Computed values

Compound & System & Method & Remark & log10[uptake rate on Cu(111) / uptake rate on SiO2] at 150 °C & log10[uptake rate on Cu(111) / uptake rate on SiO2] at 250 °C & log10[uptake rate on Cu(111) / uptake rate on SiO2] at 350 °C \\
\hline
clean Cu(111) compared with amorphous SiO2 with an OH density of 4.1 nm⁻² & initial uptake of (cyclopentadienyl)tris(dimethylamido)hafnium after the inhibitor 2,2,6,6-tetramethyl-3,5-heptanedione (enol) (100 Pa; a layer with a one-molecule gap in each cell wherever it stays), p_precursor = 10 Pa & transition-state theory on optB88-vdW//r2SCAN+rVV10 (no better than guessing on published processes) & r2SCAN+rVV10 missed its lab check on sticking probabilities; first steps on ideal surfaces, not a film's selectivity; one patch of a glass that a learned potential made; the slab has a lower form; this approach missed its lab check on selectivity; uptake on Cu(111) may be too high; uptake on SiO2 is rough & 0.0 & 0.0 & -1.3 \\